DFT-PBEsol run on Pd8In (I4/mmm) finished: incompressibility = 191 GPa
DFT-r2SCAN run on Cs₂CuMnCl₆(100) surface (#139), 10.8 Å slab finished: γ_surf = 0.18 J m⁻²
DFT-HSE06 run on ScZrRuAg(110) surface (#99), 4.5 Å slab finished: WF = 3.63 eV
r2SCAN+SOC run on Ba₂Ti₂O₅ (#123), neutral point defect Heᵢ, relative to the pure elements, supercell of 36 atoms finished: E_f = 1.09 eV
SOGGA run on CaTi2Ga4 (I4/mmm) finished: density of states N(E) averaged over approximately EF ± 0.4 eV = 0.790 states/eV per atom
DFT-PBEsol run on CoPdNi₆ (#65), neutral point defect V_Co, 32-atom supercell finished: mean outward NN displacement Δr around the defect = -0.013 Å, greatest distance moved by any host atom = 0.016 Å
HSE06+D3(BJ) run on BeTe (#166), point defect As_Te, substituted fraction x = 1/26 finished: calculated largest gap near EF = 2.374 eV, calculated E_gap (HOMO-LUMO) = 0.000 eV [experimental value: undoped BeTe (zinc blende, F-43m): band gap 2.8 eV (300 K, indirect, optical reflection)]
DFT-PBEsol run on BaGaSnH(112̄0) surface (#156), 4.5 Å slab finished: γ_surf = 0.74 J m⁻²
optPBE-vdW run on Ga₇As₃Sb₄ (#8), neutral point defect V_As (site 2 of 3), relative to the pure elements, supercell of 42 atoms (remark: doubtful: it includes the strain energy of another functional's geometry) finished: E_f = 1.82 eV
DFT (LDA) run on Mo₃VS₆Se₂ (#8), neutral vanadium on the molybdenum site (next to 6 S), 24-atom supercell finished: density of states N(E) averaged over approximately EF ± 0.4 eV = 0.411 states/eV per atom, total spin moment ms of the cell = 0.000 μB, largest atomic spin magnetic moment = 0.000 μB
SevenNet-0 (machine-learned potential) run on Hf₄CoZn (#123) finished: V/N = 18.8 Å³ per atom
HSE12 run on CsCaSbCl₆ (#149) finished: calculated min. direct gap = 4.740 eV
DFT-r2SCAN run on Ni₄AgS₈(001) surface (#216), 9.6 Å slab finished: mean nearest-neighbor separation = 2.244 Å, slab thickness d between the centres of the outermost atoms = 7.634 Å, shortest nearest-neighbor distance = 2.203 Å
DFT-PBEsol run on Y₃Ga₂SnGe (#8) finished: incompressibility = 77 GPa
optB86b-vdW run on Cd3SSe2 (P3m1), Ga substituting for Cd (site 3 of 6), 1 in 18 (remark: doubtful: it includes the strain energy of another functional's geometry) finished: ΔE_sub = 0.57 eV
PBEsol+DMFT run on MnFeCu₄Ga₆ (#139) finished: largest screened d-shell local moment in the paramagnetic phase = 0.927 μB, largest instantaneous d-electron local moment = 2.102 μB, ratio of the quasiparticle effective mass to the band mass = 1.565